Q: What does HSE06 on r2SCAN geometries give for an O atom (bonded to 2 In, 1 Ga and 1 Zn; 3.37 Å from the defect) at interstitial H (charge -1; as a hydroxyl; nearest metals Zn at 2.3 Å, In at 2.5 Å, In at 2.6 Å, In at 2.7 Å and In at 2.9 Å) in amorphous InGaZnO4 (cooled at 270 K/ps) (remark: such values missed their lab check; a learned potential made the glass; metals trap two of the electrons, and in HSE06 such forms are almost never as stable as charge +1)?
A: The ¹⁷O NMR quadrupolar coupling parameter C_Q is 2.25 MHz.